{"compound": "In₅Ga₂P₅As₂", "space_group": "R3m", "system": "at a pressure of 3 GPa", "method": "GGA-PBEsol", "remark": "without LO-TO splitting", "highest optical phonon frequency at Γ [cm^-1]": 377}
{"compound": "CaInAsO", "space_group": "P6₃mc", "method": "SevenNet-0 (machine-learned potential)", "remark": "without LO-TO splitting", "highest optical phonon frequency at Γ [cm^-1]": 414}
{"compound": "CaCdCu₄O₆", "space_group": "Pmm2", "system": "biaxially strained by +1.5% in the (100) plane", "method": "r2SCAN meta-GGA", "remark": "without LO-TO splitting", "highest optical phonon frequency at Γ [cm^-1]": 603}
{"compound": "NiAs-type MgSe", "method": "GGA-PBEsol", "remark": "without LO-TO splitting", "highest optical phonon frequency at Γ [cm^-1]": 370}
{"compound": "Ti₃Ni₂Ga", "space_group": "P4/mmm", "method": "r2SCAN meta-GGA", "remark": "without LO-TO splitting", "highest optical phonon frequency at Γ [cm^-1]": 272}
{"compound": "Pb₄CdS₃Se₂", "space_group": "I4mm", "system": "biaxially strained by +1.5% in the (110) plane", "method": "r2SCAN meta-GGA", "remark": "without LO-TO splitting", "highest optical phonon frequency at Γ [cm^-1]": 219}
{"compound": "Ga2AlP2As", "space_group": "P-3m1", "system": "at 1.5 GPa", "method": "GGA-PBEsol", "remark": "without LO-TO splitting", "highest optical phonon frequency at Γ [cm^-1]": 283}
{"compound": "α-O", "system": "at a pressure of 1.5 GPa", "method": "HSE06+D3", "remark": "without LO-TO splitting", "highest optical phonon frequency at Γ [cm^-1]": 1740}
{"compound": "SrGa₂Si₂", "space_group": "P3̄m1", "method": "PET-OMat-S (machine-learned potential)", "remark": "without LO-TO splitting", "highest optical phonon frequency at Γ [cm^-1]": 275}
{"compound": "VPd₂Ni", "space_group": "P4/mmm", "method": "r2SCAN meta-GGA", "remark": "without LO-TO splitting", "highest optical phonon frequency at Γ [cm^-1]": 264}
{"compound": "Rh₃Pt₃Au₂Zn₄", "space_group": "I4/mmm", "system": "[001] axis strained by -2.4%, remaining dimensions unchanged", "method": "r2SCAN meta-GGA", "remark": "without LO-TO splitting", "highest optical phonon frequency at Γ [cm^-1]": 253}
{"compound": "Ca2CdWO6", "space_group": "I4/m", "system": "at 6 GPa", "method": "r2SCAN meta-GGA", "remark": "without LO-TO splitting", "highest optical phonon frequency at Γ [cm^-1]": 890}
{"compound": "Cs₂Li₂TiTe₄", "space_group": "C222", "method": "r2SCAN meta-GGA", "remark": "without LO-TO splitting", "highest optical phonon frequency at Γ [cm^-1]": 355}
{"compound": "TiNb₂Sb", "space_group": "Ama2", "method": "PET-OMat-S (machine-learned potential)", "remark": "without LO-TO splitting", "highest optical phonon frequency at Γ [cm^-1]": 259}
{"compound": "NaAg₃ZrS₄", "space_group": "P4̄3m", "method": "GGA-PBEsol", "remark": "without LO-TO splitting", "highest optical phonon frequency at Γ [cm^-1]": 373}
{"compound": "K2NiF4-type Ca2SiO4", "space_group": "I4/mmm", "system": "+2% biaxial strain in the (100) plane", "method": "rigid-ion Morse (force field)", "remark": "without LO-TO splitting", "highest optical phonon frequency at Γ [cm^-1]": 834}